Computed values

Formula  Space group  Case  Theory  Remark  Specific surface energy [J m-2]
(10-11) Sm2O2S surface  P-3m1, #164  8.9 Å thick film  PBEsol  -  1.37
TiPtAuCu  I-4m2  (100) surface, 11.7 Å film  r2SCAN+SOC  doubtful: it includes the strain energy of another functional's geometry  1.93
(11-20) Ba2ZnAl surface  R3m, #160  8.9 Å thick film  LDA  doubtful: it includes the strain energy of another functional's geometry  0.55
ScZr3Cu4  P4/mmm  (110) surface, 6.8 Å film  SevenNet-0 (machine-learned potential)  -  1.31
(010) double perovskite Sr2YSbO6 surface  -  5.9 Å thick film  r2SCAN+SOC  doubtful: it includes the strain energy of another functional's geometry  1.32
Mg4Pd5Bi  P4/mmm  (101) surface, 9.5 Å film  MACE-MPA-0 (machine-learned potential)  -  1.19
(110) MgPb4Se5 surface  C2/m, #12  12.0 Å thick film  optPBE-vdW  doubtful: it includes the strain energy of another functional's geometry  0.49
(10-11) Mo6Cr7 surface  R-3m, #166  12.3 Å thick film  SevenNet-0 (machine-learned potential)  -  2.71